Task: estimate the HSEsol result for Mg₂₆AlSbSe₂₆ [F4̄3m].
Answer: average volume per atom 26.1 Å3/atom

Task: estimate the r2SCAN result for Zr₂CoAl₃ [P6₃/mmc].
Answer: formation enthalpy -0.56 eV per atom